Simulation summary

formula, space group, system, functional, remark, "equilibrium activation energy of diffusion by W vacancies, from its most stable site (W-rich) [eV]", "equilibrium activation energy of diffusion by W vacancies, from its most stable site (Si-rich) [eV]"
WSi2, I4/mmm, "dissolved Os, rich limits set by the pure elements or spontaneous vacancies, ignoring other compounds", PBEsol on r2SCAN geometries, the same calculation in r2SCAN missed its lab check; may not be converged with the cell's size; this route is in doubt, 9.71, 8.37